First-principles data

1. RuPdO4(100) surface (Cmmm), 9.5 Å film: PBEsol E_surf 1.43 J m-2
2. ZrPdGe(010) surface (Pnma), 7.9 Å film: r2SCAN E_surf 2.16 J m-2
3. La2PdIn2(110) surface (C2/m), 11.2 Å film: optPBE-vdW (remark: doubtful: it includes the strain energy of another functional's geometry) E_surf 0.95 J m-2
4. Sc3RuRh2Ga3 (P-62m), (10-10) surface, 12.6 Å film: BEEF-vdW (remark: doubtful: it includes the strain energy of another functional's geometry) E_surf 1.59 J m-2
5. Heusler HfNi2Al(110) surface (Fm-3m), 10.6 Å film: PBEsol E_surf 1.96 J m-2
6. Ti3Nb2C4(001) surface (C2/m), 19.6 Å film: r2SCAN+SOC (remark: doubtful: it includes the strain energy of another functional's geometry) E_surf 2.50 J m-2
7. WPt8(001) surface (I4/mmm), 5.8 Å film: optPBE-vdW (remark: doubtful: it includes the strain energy of another functional's geometry) E_surf 2.19 J m-2
8. TaCo4Ga3(100) surface (I4/mmm), 4.1 Å film: PBEsol E_surf 1.96 J m-2
9. Sc3Cu3SiGe2(10-10) surface (P-62m), 22.2 Å film: LDA (remark: doubtful: it includes the strain energy of another functional's geometry) E_surf 1.98 J m-2
10. Au2Cu2SnBi(100) surface (I4mm), 6.3 Å film: PBEsol E_surf 0.89 J m-2
11. TiPtPdAu(100) surface (I-4m2), 5.9 Å film: PET-OMat-S (machine-learned potential) E_surf 1.80 J m-2
12. Zr2N(10-10) surface (P-3m1), 14.1 Å film: r2SCAN E_surf 2.40 J m-2
13. SrRh2As2(001) surface (P21/c), 16.7 Å film: HSE12s (remark: doubtful: it includes the strain energy of another functional's geometry) E_surf 0.91 J m-2
14. silver selenate (Ag2SeO4) (Fddd), (001) surface, 12.5 Å film: HISS (remark: doubtful: it includes the strain energy of another functional's geometry) E_surf 0.32 J m-2
15. PtPd3Ag2 (P21/m), (001) surface, 8.4 Å film: EAM (force field) E_surf 1.42 J m-2
16. ZrAgAl (Cmcm), (100) surface, 9.3 Å film: EAM (force field) E_surf 1.41 J m-2
17. PdAg(11-20) surface (P-6m2), 8.4 Å film: HSE06 (remark: doubtful: it includes the strain energy of another functional's geometry) E_surf 1.23 J m-2
18. TiPtAuCu(100) surface (I-4m2), 9.7 Å film: PBEsol E_surf 2.06 J m-2
19. IrRh3(111) surface (Pm-3m), 10.9 Å film: HSE12s (remark: doubtful: it includes the strain energy of another functional's geometry) E_surf 2.38 J m-2
20. RbAg3Se2(100) surface (C2/m), 15.0 Å film: HSE06 E_surf 0.41 J m-2
21. ordered BeSe0.5Te0.5(110) surface (I-42d), 7.6 Å film: WC (remark: doubtful: it includes the strain energy of another functional's geometry) E_surf 0.71 J m-2
22. In3B2PAs4(100) surface (Imm2), 7.6 Å film: rev-vdW-DF2 (remark: doubtful: it includes the strain energy of another functional's geometry) E_surf 0.43 J m-2
23. YCoSi(100) surface (P4/nmm), 7.8 Å film: HSE06 (remark: doubtful: it includes the strain energy of another functional's geometry) E_surf 1.78 J m-2
24. Pt5Sn(100) surface (C2/m), 12.5 Å film: PBEsol E_surf 2.01 J m-2
25. NaAlSe2 (C2/m), (001) surface, 11.3 Å film: PBEsol E_surf 0.48 J m-2
26. Zr2N2O(010) surface (C2/m), 6.4 Å film: r2SCAN E_surf 1.33 J m-2
27. NiPt(11-20) surface (P3m1), 4.0 Å film: PBEsol E_surf 2.41 J m-2
28. Nb4GaSb2(101) surface (I4/mcm), 11.2 Å film: PET-OMat-S (machine-learned potential) E_surf 1.54 J m-2
29. ytterbium(II) bromide (YbBr2) (Pbcn), (001) surface, 10.8 Å film: HSE06 E_surf 0.26 J m-2
30. Fe2HfF8(110) surface (I-42m), 7.0 Å film: r2SCAN E_surf 0.70 J m-2
31. AuCu2Zn(110) surface (Pmm2), 4.3 Å film: r2SCAN E_surf 1.08 J m-2
32. RbSrCl3 (Pnma), (001) surface, 7.6 Å film: PET-OMat-S (machine-learned potential) E_surf 0.22 J m-2